DFT results

Q: What does r2SCAN meta-GGA give for vacancy-compensated Y-doped Pca2₁ ZrO$_{2}$, Y on 6.25% of cation sites and vacancies on 1.56% of O sites ((111) layer under equibiaxial strain of -2%, one Zr$_{30}$Y$_{2}$O$_{63}$ special quasi-random cell, domain-wall-free switching through Pbcm with oxygen displaced across the cation layers) (remark: the same calculation in r2SCAN+rVV10 missed its lab check; real films switch at far lower fields)?
A: The E$_{c}$,int from the path's maximum slope, forward direction is 14.4 MV/cm and the intrinsic coercive field for backward switching, from the steepest slope of the energy path is 13.7 MV/cm.

Q: What does DFT (PBEsol) give for wurtzite GaN with Zn on 8.33% of the cation sites and Ta on 4.17% of the cation sites (stress-free, one quasi-random Ga42Zn4Ta2N48 cell, uniform polarization reversal through the layered hexagonal structure) (remark: the same calculation in r2SCAN+rVV10 missed its lab check; real films switch at far lower fields)?
A: The E$_{c}$,int from the path's maximum slope, forward direction is 32.1 MV/cm and the intrinsic coercive field for backward switching, from the steepest slope of the energy path is 33.1 MV/cm.